Computed values

Formula  Space group  Functional  Formation energy per atom [eV atom⁻¹]
V2NaO4  Cmcm  r2SCAN  -2.53